DFT results

Within PET-OMAD-S (machine-learned potential), orthorhombic In3SbTe2 in Immm, No. 71 is found to have a formation energy per atom of -0.21 eV atom⁻¹.
Within PET-MAD-S 1.6 (machine-learned potential), monoclinic ordered LiBS0.5TeSe0.5 in C2, No. 5 is found to have a formation energy per atom of -0.53 eV atom⁻¹.
monoclinic Ag3In2I5 in C2/m, No. 12 was studied in r²SCAN, where its formation energy per atom equals -0.48 eV atom⁻¹.
Within rVV10, MgAcSiBr in R-3m is found to have a formation energy per atom of -1.05 eV atom⁻¹.
Within HSE, trigonal Zn2In3 in P-3m1, No. 164 is found to have a formation energy per atom of 0.09 eV atom⁻¹.
tetragonal ScPtPdZn in I-4m2, No. 119 was studied in BLYP, where its formation energy per atom equals -0.92 eV atom⁻¹.
Within HSE, rhombohedral LaSc2N in R-3m, No. 166 is found to have a formation energy per atom of -0.90 eV atom⁻¹.
Within optB88-vdW, Mg3Zn3HfO8 in C2/m (remark: doubtful: it includes the strain energy of another functional's geometry) is found to have a formation energy per atom of -2.52 eV atom⁻¹.
Within HSE, monoclinic LaPdGa in C2/m, No. 12 (remark: doubtful: it includes the strain energy of another functional's geometry) is found to have a formation energy per atom of -0.93 eV atom⁻¹.
Within PET-OMat-S (machine-learned potential), hexagonal BaNiCuSi in P-6m2, No. 187 is found to have a formation energy per atom of -0.33 eV atom⁻¹.
Within r²SCAN+D3(BJ), Sc8Si5C in I-4 is found to have a formation energy per atom of -0.73 eV atom⁻¹.
tetragonal Cu2MgGeTe4 in I-4, No. 82 was studied in PET-MAD-S 1.6 (machine-learned potential), where its formation energy per atom equals -0.34 eV atom⁻¹.
tetragonal TiNb3C2N2 in I4/mmm, No. 139 was studied in r²SCAN, where its formation energy per atom equals -1.09 eV atom⁻¹.
rhombohedral Ti4ZrV3C4 in R3m, No. 160 was studied in r²SCAN+SOC, where its formation energy per atom equals -0.63 eV atom⁻¹.
Within r²SCAN, tetragonal Cu2CdTiS4 in I-42m, No. 121 is found to have a formation energy per atom of -0.88 eV atom⁻¹.
Within r²SCAN+D3(BJ)-ATM, orthorhombic ordered HgSe0.5S0.5 in Cmmm, No. 65 is found to have a formation energy per atom of -0.21 eV atom⁻¹.
Within vdW-DF3-opt1, CaGaAlS4 in P4/nbm is found to have a formation energy per atom of -1.41 eV atom⁻¹.
tetragonal YNb2Ru3 in P4/mmm, No. 123 was studied in PET-OMat-S (machine-learned potential), where its formation energy per atom equals -0.27 eV atom⁻¹.
Within r²SCAN+D3(BJ), K5CuO4 in C2/m is found to have a formation energy per atom of -1.14 eV atom⁻¹.
Within GGA-PBEsol, tetragonal AgScPbO4 in I-4, No. 82 (remark: doubtful: it relaxed to a cell whose proportions differ from the given one's by over 8%) is found to have a formation energy per atom of -1.40 eV atom⁻¹.
Within HSE, tetragonal Ag4SnSb in P4/mmm, No. 123 is found to have a formation energy per atom of 0.05 eV atom⁻¹.
Within r²SCAN, GaAl7N4Sb4 in R3m is found to have a formation energy per atom of -0.52 eV atom⁻¹.
thortveitite-type Mn2As2O7 was studied in r²SCAN (remark: not the ground state), where its formation energy per atom equals -1.65 eV atom⁻¹.
Within HSE, monoclinic Li2MgI4 in C2/m, No. 12 is found to have a formation energy per atom of -1.33 eV atom⁻¹.
CaGaH5 in P21 was studied in MACE-MPA-0+D3(BJ) (machine-learned potential), where its formation energy per atom equals -0.29 eV atom⁻¹.
rhombohedral FrPtF6 in R-3m, No. 166 was studied in r²SCAN, where its formation energy per atom equals -1.91 eV atom⁻¹.
Within GGA-PBEsol, orthorhombic CoNiVSi3 in I212121, No. 24 is found to have a formation energy per atom of -0.52 eV atom⁻¹.
Within r²SCAN+D3(BJ), monoclinic ordered Hf0.5Zr0.5Se1.25Te0.75 in Pm, No. 6 is found to have a formation energy per atom of -1.35 eV atom⁻¹.
tetragonal Ta4MoC4 in I4/m, No. 87 was studied in PET-MAD-S 1.6 (machine-learned potential), where its formation energy per atom equals -0.63 eV atom⁻¹.
Within HSE, Hf2TaCN in R3m (remark: doubtful: it includes the strain energy of another functional's geometry) is found to have a formation energy per atom of -1.10 eV atom⁻¹.
trigonal RhPt2Sn2 in P-3m1, No. 164 was studied in DFT-LDA, where its formation energy per atom equals -0.24 eV atom⁻¹.
trigonal Te4AsP3I4 in P3m1, No. 156 was studied in SCAN+rVV10, where its formation energy per atom equals -0.08 eV atom⁻¹.